First-principles data

## hexagonal PtBaSb (P-6m2)
DFT-r2SCAN results
ρ_calc: 8.42 g/cm3
decomposition energy (negative if stable): -65 meV/atom
crystal binding energy relative to isolated atoms: 4.51 eV/atom
Fermi-level density of states: 0.59 per eV per atom

## rhombohedral Sb4As3 (R-3m), NM calculation
r2SCAN+rVV10 results
ρ_calc: 6.31 g/cm3
crystal binding energy relative to isolated atoms: 2.84 eV/atom
Fermi-level density of states: 0.147 per eV per atom